## a Se vacancy with added H near the interface of amorphous Al2O3 on monolayer WSe2, 1.6 Å into the monolayer WSe2 from interface 1
r²SCAN+rVV10 results
remark: one site in one model; the passivant doesn't stay bonded at the defect; includes a wider rearrangement of the stack; the defect moves or rebonds away from this site; its depth differs with its charge; the same calculation in HSE06 missed its lab check
transition level above valence band of monolayer WSe2 (+1/0): 0.87 eV
transition level above valence band of monolayer WSe2 (0/-1): 0.98 eV

## interstitial H defect in the near-interface region of an amorphous HfO2/monolayer WSe2 stack, 5.3 Å into the amorphous HfO2 from interface 1, bonded to 1 O at charge +1, bonded to 3 Hf at charge -1
TASK results
remark: one site in one model; one charge is only metastable; the same calculation in HSE06 missed its lab check
transition level above valence band of monolayer WSe2 (0/-1): -0.54 eV

## interstitial H near the interface of h-BN on monolayer WSe2, 3.3 Å into the h-BN from interface 2, bonded to 1 N at charge +1, bonded to 2 B at charge -1
HSE06+D3(BJ) results
remark: one site in one model; a metastable level; includes a wider rearrangement of the stack; not converged with the cell's size; this method missed its lab check
transition level above valence band of monolayer WSe2 (0/-1): 0.64 eV
transition level below conduction band of monolayer WSe2 (0/-1): 1.11 eV
transition level above valence band of h-BN (0/-1): 2.15 eV
transition level below conduction band of h-BN (0/-1): 3.38 eV